Calculated properties

Al₃PAs₂ (P3m1, No. 156) | PBEsol | conduction-band effective mass 0.32 m₀
Cu₂FeMo₂O₈ (P-1, No. 2) | PBE+U | E_f -1.60 eV/atom
PdNi (P-6m2, No. 187), spins alternating (10-11) planes | PBE | magnetic moment per atom 0.00 μB/atom
AlB3P4 (P-6m2) | PBE+D3(BJ) | D_calc 2.169 g/cm^3 | average nearest-neighbor distance 1.981 Å | a-axis length 3.431 Å | c 13.76 Å | avg. NN distance at the P site (3 neighbors) 1.981 Å
BaGa₂ZrO₆ (P4/mmm, No. 123) | PW91 | harmonic average of the effective mass of holes over crystal directions 1.106 m₀
TiFeCoNi (P4mm, No. 99) | SevenNet-0 (machine-learned potential) (remark: without LO-TO splitting) | highest-frequency Γ mode without LO–TO splitting 261 cm-1
WO₂Br₂ (Pmma, No. 51), -0.5% uniaxial strain along [100] | rev-vdW-DF2 | volume per atom 24.9 Å^3/atom
Y₂MnIrPb₂ (P-4m2, No. 115) | PBEsol | magnetic moment per atom 0.62 μB/atom